Simulation summary

Formula, Space group, Functional, ε_elec from r2SCAN, measured
NbLi2NaSe4, "P-1, No. 2", DFT (r2SCAN), 7.11, -
CsGeF3, R3m, DFT (r2SCAN), 2.46, -
LiZnP, F-43m, DFT (r2SCAN), 8.77, -
Al3Zn2Sb3Se2, "Imm2, No. 44", DFT (r2SCAN), 8.78, -
CsYCdSe3, Cmcm, DFT (r2SCAN), 5.09, -
BiRb2S2F, "P-3m1, No. 164", DFT (r2SCAN), 5.29, -
GeI2, R-3m, DFT (r2SCAN), 6.92, -
Ti5La5NaO18, "R3, No. 146", DFT (r2SCAN), 5.55, -
Tl2Si2O7, "C2/m, No. 12", DFT (r2SCAN), 3.89, -
Ba2CaCl6, P-62m, DFT (r2SCAN), 3.22, -
K2SrZrF8, I4/mmm, DFT (r2SCAN), 2.18, -
PbCs2I2Cl2, "I4/mmm, No. 139", DFT (r2SCAN), 3.49, -
Tl2ThSnTe4, C2/m, DFT (r2SCAN), 12.03, -
GeF3, "P2_1/c, No. 14", DFT (r2SCAN), 2.29, -
InS2H, "Pmn2_1, No. 31", DFT (r2SCAN), 6.68, -
Na3BP2, "R-3c, No. 167", DFT (r2SCAN), 4.84, -
LiClF2, "C2/m, No. 12", DFT (r2SCAN), 2.74, -
MgCs4Br6, "R-3c, No. 167", DFT (r2SCAN), 2.66, -
KGeIF2, "P2_1/m, No. 11", DFT (r2SCAN), 3.02, -
wolframite-type magnesium wolframate, "P2/c, No. 13", DFT (r2SCAN), 4.12, -
CdMg5Te2O12, "P1, No. 1", DFT (r2SCAN), 3.27, -
germanium(II) fluoride, "P2_12_12_1, No. 19", DFT (r2SCAN), 2.90, -
TlBe2BO3F2, "R32, No. 155", DFT (r2SCAN), 2.67, -
KAsSe2, "C2/c, No. 15", DFT (r2SCAN), 6.13, -
Na2SbAsSe4, P1, DFT (r2SCAN), 7.68, -
Dion–Jacobson layered perovskite Ta3Sr2RbO10, -, DFT (r2SCAN), 3.82, -
AgYS2, "I4_1md, No. 109", DFT (r2SCAN), 6.94, -
brannerite-type CdV2O6, C2/m, DFT (r2SCAN), 5.52, -
rock-salt lead monotelluride, "Fm-3m, No. 225", DFT (r2SCAN), 23.45, "electronic permittivity = 33.4 (5e+17 carriers per cm³, 300 K, p-type)"
Sn2CaSrO6, "R3, No. 146", DFT (r2SCAN), 3.56, -
NbMoO5(OH), P21, DFT (r2SCAN), 4.94, -
Ga2ZnY2O7, "P6_3mc, No. 186", DFT (r2SCAN), 3.88, -